Compound & Symmetry & System & Functional & Remark & Result \\
\hline
monoclinic IGZO & P2/m & aluminum on the zinc site complexed with a zinc-site vacancy, Ga and Zn ordered in rows, charge 0, spin 1/2, about C1 symmetry, nucleus: O with 3 In at 2.10 Å, 3.1 Å from the atom with the most spin & PBEsol on HSE06 geometries & this charge is never the stable one & ¹⁷O isotropic hyperfine coupling constant -10.3 MHz; ¹⁷O dipolar hyperfine coupling T (A∥ = a_iso + 2T) -17.8 MHz; ¹⁷O nuclear quadrupole coupling e²Qq/h 1.90 MHz; net spin within the atom's Voronoi cell 0.118 electrons \\
benzotriazole adsorbed on amorphous SiO2 with 4.1 OH per nm² & - & coverage 0.69 per nm², intact & r2SCAN+rVV10 & one small patch, and a learned potential made the glass; the surface is metastable, as it has a lower form & shortest O-H···N hydrogen bond length, from surface H to acceptor N 1.69 Å; largest change in d(N–N) from the free to the adsorbed molecule -0.019 Å \\